First-principles data

According to r²SCAN, the 197Au Mössbauer spectrum of LaAgAu₂ in Pmmn has a ΔEQ(Au) of 1.46 mm/s, an EFG Vzz (Au) of 12.6 ×10²¹ V/m² and an Au quadrupolar asymmetry parameter ηQ of 0.76.
At the r²SCAN level, the 193Ir Mössbauer spectrum of Sc₂Ir in Pnma shows a ΔEQ(Ir) of -2.51 mm/s, an EFG Vzz (Ir) of -16.2 ×10²¹ V/m² and an Ir quadrupolar asymmetry parameter ηQ of 0.14.
According to r²SCAN, the 193Ir Mössbauer spectrum of LaTiTaIr₂ in I4̄m2 has a ΔEQ(Ir) of -3.71 mm/s, an EFG Vzz (Ir) of -23.8 ×10²¹ V/m² and an Ir quadrupolar asymmetry parameter ηQ of 0.27.
According to r²SCAN, the 119Sn Mössbauer spectrum of Sr3Sn2 in P4/mbm has a ΔEQ(Sn) of 1.33 mm/s, an EFG Vzz (Sn) of -14.7 ×10²¹ V/m² and a Sn quadrupolar asymmetry parameter ηQ of 0.76.
At the r²SCAN level, the 193Ir Mössbauer spectrum of Y₂FeIrO₇ in Imma shows a ΔEQ(Ir) of 2.50 mm/s, an EFG Vzz (Ir) of 15.2 ×10²¹ V/m² and an Ir quadrupolar asymmetry parameter ηQ of 0.64.
According to r²SCAN, the 197Au Mössbauer spectrum of LaMgAuGa₂ in Imm2 has a ΔEQ(Au) of 1.52 mm/s, an EFG Vzz (Au) of 14.3 ×10²¹ V/m² and an Au quadrupolar asymmetry parameter ηQ of 0.07.
According to r²SCAN, the 193Ir Mössbauer spectrum of Mg2IrGa3 in R-3m has a ΔEQ(Ir) of 0.19 mm/s, an EFG Vzz (Ir) of 1.26 ×10²¹ V/m² and an Ir quadrupolar asymmetry parameter ηQ of 0.00.
According to r²SCAN, the 193Ir Mössbauer spectrum of Ir2Zn6Ga in C2/m has a ΔEQ(Ir) of -1.81 mm/s, an EFG Vzz (Ir) of -10.9 ×10²¹ V/m² and an Ir quadrupolar asymmetry parameter ηQ of 0.69.